Calculations on Co2Ga4O9 [C2/m, #12] with r2SCAN+U yield an elongation of the equilibrium shape of 1.15, a flatness of the equilibrium shape of 1.44, a share of the equilibrium shape on its main form of face of 34 %, a mean surface energy of the equilibrium shape of 1.25 J/m², a formation energy of a 5 nm particle of -1.707 eV per atom and a sphericity of the equilibrium shape of 0.85.
Calculations on Sn3Ge19Si4 [C2] with r2SCAN+rVV10 yield a volume of 23.4 Å³ per atom.